When RuCo2Ni3Al6 (space group P2/m) is calculated with BLYP, the net magnetization is 0.05 μ_B/atom.

We ran LDA on a (001) slab of Fe2PdNi6 intermetallic (space group C2/m, #12) (7.1-Å-thick slab) and found that its net magnetization is 1.11 μ_B/atom.

We ran r2SCAN on the (110) surface of Mn3Co (space group P4/mmm) (5.9 Å film) and found that its net magnetization is 3.37 μ_B/atom.

When the (110) surface of PaCl4 (space group I41/amd) (11.7 Å film) is calculated with HSE06, the net magnetization is 0.20 μ_B/atom.

We ran r2SCAN on CoNiCu3Al5 intermetallic (space group P4mm, #99) and found that its net magnetization is 0.07 μ_B/atom.

We ran v2-sregTM on the manganese silver indium sulfide MnAgIn2S4 (space group I-42m, #121) and found that its net magnetization is 0.53 μ_B/atom.

We ran HSE06 on a (001) slab of platinum nickel phosphide Pt6Ni5P (space group Immm, #71) (11.5-Å-thick slab) and found that its net magnetization is 0.66 μ_B/atom.

When Co2NiPtCu6 intermetallic (space group Pm, #6) is calculated with N12, the net magnetization is 0.29 μ_B/atom.

When CuAcTeO6 (space group P312, #149) is calculated with r2SCAN, the net magnetization is 0.22 μ_B/atom.

When the plutonium manganese silicide PuMn2Si2 (space group I4/mmm, #139) is calculated with LDA, the net magnetization is 1.59 μ_B/atom.

We ran r2SCAN on FeIr2 intermetallic (space group P-3m1, #164) and found that its net magnetization is 1.00 μ_B/atom.

When a (110) slab of Mn4CoAl5 intermetallic (space group P4/mmm, #123) (3.9-Å-thick slab) is calculated with r2SCAN, the net magnetization is 1.60 μ_B/atom.